DFT results

According to PBE, the (11-20) surface plane of TaNbP2 (space group P-6m2) (9.9 Å thin film) (remark: doubtful: it includes the strain energy of another functional's geometry) has a γ_surf of 2.47 J/m2.
At the r2SCAN level, the (11-20) surface plane of MgZn2Te3 (space group P3m1) (6.5 Å thin film) shows a γ_surf of 0.35 J/m2.
According to SCAN, the (001) surface plane of Cd2P3I (space group C2/c) (3.7 Å thin film) (remark: doubtful: it includes the strain energy of another functional's geometry) has a γ_surf of 0.43 J/m2.
At the MACE-MPA-0 (machine-learned potential) level, the (11-20) surface plane of TiTaC2 (space group R-3m) (4.6 Å thin film) shows a γ_surf of 3.23 J/m2.